| formula | space group | functional | E_form [eV per atom] | experiment |
|---|---|---|---|---|
| KPt2S3 | R-3m, no. 166 | r²SCAN+rVV10 | -0.78 | - |
| RbMo3O9 | C2/m, no. 12 | r²SCAN+rVV10 | -2.19 | - |
| TaNiPt | Pmma, no. 51 | r²SCAN | -0.57 | - |
| Cd2Mn3O8 | R-3m | GGA-PBEsol | -1.56 | - |
| Lu2BiO2 | I4/mmm, no. 139 | r²SCAN | -2.87 | - |
| Cu4CrBr6Cl | F-43m, no. 216 | r²SCAN+U | -0.56 | - |
| HgAt | I4/mmm, no. 139 | r²SCAN+rVV10 | -0.18 | - |
| ZrSnS4 | P2/m, no. 10 | GGA-PBE | -0.91 | - |
| Ta5C2S4 | P3m1, no. 156 | GGA-PBE | -0.89 | - |
| ReO3-type TiF3 | - | r²SCAN | -3.63 | TiF3 (R-3c): formation enthalpy = -343.1 kcal/mol (298 K) |
| ScPt4Si | P4/mmm, no. 123 | GGA-PBEsol | -0.80 | - |
| BiBeCl5 | C2/m | r²SCAN+rVV10 | -1.37 | - |